## MgAs₂, thin film exposing the (001) face, ~8 Å thick, outermost As replaced by Sb
DFT-PBEsol results
average nearest-neighbor distance ⟨dNN⟩: 2.503 Å
geometric thickness (center to center of the outermost atoms): 7.112 Å
nearest-neighbor distance between a substituted site and the rest of the film: 2.595 Å

## CsTlBr2 (R-3m), neutral Cs-on-Tl antisite, 28-atom cell
TM results
calculated widest DOS gap near the Fermi level EF: 3.350 eV
calculated gap between the highest occupied and lowest unoccupied levels: 3.350 eV

## (311) face-centered cubic Pd surface, 3.5 Å thick
CHGNet 0.3.0 (machine-learned potential) results
surface energy γ: 1.4 J/m^2
measured: Pd (fcc, Fm-3m): mean surface energy = 2.1 J/m²

## TiTe (P4/nmm)
DFT (LDA) results
D(E) averaged from about 0.4 eV below to about 0.4 eV above EF: 0.842 states/eV per atom

## D024 TiPd₃ (P6₃/mmc), W_Pd center (site 2 of 2), site fraction 1/36
DFT-HSE06 results
remark: doubtful: it includes the strain energy of another functional's geometry
energy of substitution: 2.7 eV

## ordered PtS₀.₇₅Se₁.₂₅ (Cm), nanosheet, number of layers: 1
HSE06+D3 results
calculated energy gap: 2.1 eV

## CaCu2As2 (Cmme), Co substituting for Cu (5-fold site), 1 in 12
DFT (LDA) results
remark: doubtful: it includes the strain energy of another functional's geometry
energy of substitution: -0.3 eV

## KSeO₄F (P1̄)
HSE06+BSE results
electron–hole binding energy of the lowest direct excitonic state: 4.401 eV
optical gap (lowest bright exciton): 3.392 eV

## (010) HgSnS surface (P2₁/m), 6.0 Å thick
rMS-RPBEl results
remark: doubtful
VBM depth below vacuum: 4.8 eV

## Zr₃Pt₂AuAl₃ (P31m), Fe_Pt center, site fraction 1/6
DFT-PBEsol results
energy of substitution: 1.7 eV

## BaLaNO (Pmc2₁)
DFT-HSE06 results
calculated widest DOS gap near the Fermi level EF: 2.035 eV
calculated gap between the highest occupied and lowest unoccupied levels: 2.035 eV

## Cu₃AsS₄ (P4̄3m), Li_Cu center, site fraction 1/12
PET-OMat-S (machine-learned potential) results
energy of substitution: -1.5 eV